Computed values

HSE run on ordered Mg₀.₅Zn₀.₅O [Pmc2₁, no. 26], substitutional Sn impurity at the Mg site, an ordered alloy finished: nearest-neighbour Sn–O distance, charge state +2 = 1.96 Å, displacement of Sn from the lattice site in charge state +2 = 0.04 Å, nearest-neighbour Sn–O distance, charge state +1 = 2.04 Å, displacement of Sn from the lattice site in charge state +1 = 0.01 Å, nearest-neighbour Sn–O distance, charge state 0 = 2.11 Å, displacement of Sn from the lattice site in charge state 0 = 0.15 Å